DFT results

TlNi₂Se₂ (I4/mmm, #139) / r²SCAN+rVV10 / crystallographic density Dx: 8.09 g/cm³ / energy above the lowest-energy combination of other phases: 40 meV atom⁻¹ / cohesive energy of the solid: 3.82 eV atom⁻¹ / DOS(EF): 0.50 per eV per atom
LiCu₂TaSe₄ (P4̄2m, #111) / vdW-DF-cx / crystallographic density Dx: 5.41 g/cm³
Cs₄TaS₄Cl (Pmc2₁, #26) / DFT-r2SCAN / mean atomic volume: 41.7 Å3/atom
CsInBr₃ (Fm3̄m, #225) / r²SCAN+rVV10 / crystallographic density Dx: 4.38 g/cm³ / energy above the lowest-energy combination of other phases: 22 meV atom⁻¹ / cohesive energy of the solid: 2.99 eV atom⁻¹